DFT results

Formula, Symmetry, System, Method, Remark, Result
tetragonal Li4SO, P4/mmm, -, optB88-vdW, -, volume 12.1 Å³/atom
tetragonal ordered Mg0.4Cd0.4Zn0.2Te, I-4m2, "In incorporated on the Cd sublattice (InCd), 10% In", DFT-LDA, doubtful, net spin moment of the cell 0.460 μB; largest spin moment on one atom 0.106 μB
MgPb2S3, Immm, "(001) surface, 12.2 Å film", MACE-MPA-0 (machine-learned potential), -, surface energy 0.20 J/m2
tetragonal Au2PdSn, I-4m2, -, GGA-PBEsol, -, density of states within about 0.2 eV of the Fermi level 0.456 states/eV per atom; mean Fermi velocity 6.873 10⁵ m/s; shear modulus (Hill average) 19.03 GPa; Young's modulus (Hill average) 54.70 GPa; elastic constant C11 159.4 GPa; elastic constant C12 139.5 GPa
tetragonal W2B, I4/mcm, "Ga incorporated on the B sublattice (GaB), 1 in 8", HISS, -, density of states within about 0.4 eV of the Fermi level 0.379 states/eV per atom
tetragonal Mg4ScSe5(100), I4/mmm, 7.7 Å film, r²SCAN, -, work function 3.19 eV
orthorhombic Sc3RhGaAl2Sn2(010), Amm2, 6.0 Å film, rev-vdW-DF2, doubtful: it includes the strain energy of another functional's geometry, surface energy 1.13 J/m2
tetragonal Ta4Rh(110), I4/m, 15.1 Å film, MS1, -, work function 3.97 eV
tetragonal ThRh2B2C, I4/mmm, -, GGA-PBEsol, -, volume 12.5 Å³/atom
CoCl3, C2/m, "sheet, 3 layers", HLE17, -, ionization energy 8.95 eV
tetragonal Rb2PdH2(001), I4/mmm, 6.3 Å film, HISS, -, calculated smallest direct gap 2.236 eV
monoclinic Pt3SSe3Te2, Cm, -, r²SCAN, -, density of states within about 0.2 eV of the Fermi level 0.278 states/eV per atom
trigonal Cd2HgSe2Te, P3m1, -, Stillinger-Weber (force field), -, volume 29.6 Å³/atom
monoclinic SnGaF5, C2/c, "Bi incorporated on the Sn sublattice (BiSn), 1 in 4", HSE, -, calculated widest gap near the Fermi level 2.134 eV; calculated gap between filled and empty levels 1.439 eV; net spin moment of the cell 1 μB; largest spin moment on one atom 0.178 μB
tetragonal MoFeRhNi(100), I-4m2, 9.1 Å film, SCAN+rVV10, doubtful: it includes the strain energy of another functional's geometry, surface energy 3.14 J/m2
Y2Pt4InAl, -, "(10-10) film, about 8 Å thick, with Ni for the outermost Pt", HISS, -, calculated band gap 0.00 eV
Rb2LiRhH6, P-3m1, "neutral Rh vacancy, 60-atom cell, from the pure elements", DFT-LDA, doubtful: it includes the strain energy of another functional's geometry, formation energy 9.29 eV
orthorhombic Mn2Zn5Ga, Pbam, -, DFT-LDA, -, density of states within about 0.4 eV of the Fermi level 0.438 states/eV per atom; spin polarisation near the Fermi level -15.45 %; largest spin moment on one atom 2.952 μB
monoclinic Pd2Au8Ag(110), C2/m, 7.8 Å film, r²SCAN, -, surface energy 1.26 J/m2
tetragonal Fe3Al, P4/mmm, "Ru incorporated on the Fe sublattice (RuFe) (next to 2 Al and 12 Fe), 1 in 24", GGA-PBEsol, -, substitution energy 0.72 eV
trigonal LaNiO6At, P312, "neutral La interstitial (La_i), 27-atom cell", r2SCAN+rVV10, -, calculated widest gap near the Fermi level 0.412 eV; calculated gap between filled and empty levels 0.412 eV
monoclinic HfSeTe, C2/m, "two-dimensional (2D) nanosheet, 3 layers", r²SCAN, -, ionization energy 5.04 eV
tetragonal ordered Ba0.5Ca0.5Te2(100), P4/nbm, 10.3 Å film, GGA-PBEsol, -, electron affinity 3.61 eV
Mn4RhCo3, I4/mmm, "neutral Co vacancy (site 1 of 2), 32-atom cell, from the pure elements", r2SCAN+rVV10, -, formation energy 1.67 eV